With an independent-particle absorption spectrum (r²SCAN+D4, shifted to HSE06's gap), we obtain for tungsten dichloride dioxide (Imm2, orthorhombic) (remark: on HSE06's gap) a Abbe number of 6.6.